DFT results

Task: estimate the rev-vdW-DF2 result for SnS2 in R-3m (+1.5% biaxial strain in the (10-10) plane, other dimensions held) (remark: doubtful).
Answer: hole effective mass m_h* harmonically averaged over directions 1.116 m₀

Task: estimate the rVV10 result for carbonyl sulfide in R3m.
Answer: hole effective mass m_h* harmonically averaged over directions 3.418 m₀

Q: What does r2SCAN give for Y₃Sc₃Ta₂O₁₄ in C2?
A: The hole effective mass m_h* harmonically averaged over directions is 1.779 m₀.

Task: estimate the rVV10 result for C2H9N4O4P in Cc (at 3 GPa) (remark: doubtful).
Answer: hole effective mass m_h* harmonically averaged over directions 4.109 m₀

Task: estimate the r2SCAN result for AgCd2GaS4 in Pmn21 (-2.4% uniaxial strain along [001]).
Answer: hole effective mass m_h* harmonically averaged over directions 0.530 m₀, total energy per atom referenced to zero strain 3.237 meV per atom and longitudinal stress in uniaxial tension (+) or compression (−) -1.709 GPa

Q: What does PBEsol give for YAlO₂S in P4mm (remark: doubtful)?
A: The hole effective mass m_h* harmonically averaged over directions is 0.765 m₀.

Task: estimate the r²SCAN+rVV10 result for LaH2Br in R-3m (on the lattice of LaH2I).
Answer: hole effective mass m_h* harmonically averaged over directions 0.596 m₀

Task: estimate the optB88-vdW result for C₃₀H₃₆Br₂N₂O₄ in P1̄ (at 1 GPa) (remark: doubtful).
Answer: hole effective mass m_h* harmonically averaged over directions 2.235 m₀

Q: What does LDA give for MgLa₂Te₄ in R3̄m?
A: The hole effective mass m_h* harmonically averaged over directions is 0.795 m₀.

Q: What does TPSS give for AlB4N5 in I-4 (-1.5% uniaxial strain along [001])?
A: The hole effective mass m_h* harmonically averaged over directions is 0.625 m₀, the total energy per atom referenced to zero strain is 2.496 meV per atom and the longitudinal stress in uniaxial tension (+) or compression (−) is -7.536 GPa.

Q: What does r2SCAN give for Bi₂ScS₄Cl in C2/m?
A: The hole effective mass m_h* harmonically averaged over directions is 0.663 m₀, the Voigt–Reuss–Hill shear modulus is 20.91 GPa, the E_Hill is 51.44 GPa, the ν_VRH is 0.230 and the aggregate compressional wave velocity V_P is 3.301 km/s.

Experimentally, TiO2 (anatase, I41/amd) has a hole mass of 0.8 m_e (298 K).
Q: What does LDA+U give for titanium dioxide in P6₃/mmc (remark: doubtful)?
A: The hole effective mass m_h* harmonically averaged over directions is 1.456 m₀.

Q: What does r2SCAN give for YSc₂Al₂N₅ in R3m?
A: The hole effective mass m_h* harmonically averaged over directions is 0.448 m₀.

Q: What does MS2 give for ordered Mg₀.₅Zn₀.₅S in Pmc2₁ (-3.6% uniaxial strain along [010], other dimensions held)?
A: The hole effective mass m_h* harmonically averaged over directions is 0.680 m₀.

Q: What does BEEF-vdW give for strontium orthosilicate in I4/mmm?
A: The hole effective mass m_h* harmonically averaged over directions is 1.253 m₀, the Voigt–Reuss–Hill shear modulus is 76.51 GPa, the E_Hill is 189.5 GPa, the second-order elastic constant C11 is 194.7 GPa and the second-order elastic constant C12 is 81.82 GPa.

Q: What does r2SCAN give for Y2ScAlO6 in C2/m?
A: The hole effective mass m_h* harmonically averaged over directions is 1.084 m₀.

Q: What does LDA give for germanium disulfide in P2₁/c (on the lattice of SiS2)?
A: The hole effective mass m_h* harmonically averaged over directions is 1.245 m₀.

Task: estimate the PBEsol result for bismuth(III) sulfide in P31c.
Answer: hole effective mass m_h* harmonically averaged over directions 0.474 m₀

Q: What does PBEsol give for RhBiSe in P2₁3 (at 3 GPa)?
A: The hole effective mass m_h* harmonically averaged over directions is 0.311 m₀.

Q: What does AM05 give for KCO2H in Cmcm (-1% biaxial strain in the (100) plane)?
A: The hole effective mass m_h* harmonically averaged over directions is 2.832 m₀.

Q: What does BLYP give for MgAlGaHfO6 in R3 (remark: doubtful)?
A: The hole effective mass m_h* harmonically averaged over directions is 2.843 m₀.

Q: What does r2SCAN give for MnGe₃SSe₃ in Cm (remark: not the ground state)?
A: The hole effective mass m_h* harmonically averaged over directions is 0.230 m₀ and the largest atomic spin magnetic moment is 4.435 Bohr magnetons.

Q: What does LDA give for C₁₆H₁₀ZnN₄S₄ in C2 (+1% biaxial strain in the (010) plane)?
A: The hole effective mass m_h* harmonically averaged over directions is 4.315 m₀.

Q: What does PBEsol give for InTlF₆ in R3̄ (on the lattice of InRhF6) (remark: doubtful)?
A: The hole effective mass m_h* harmonically averaged over directions is 1.851 m₀.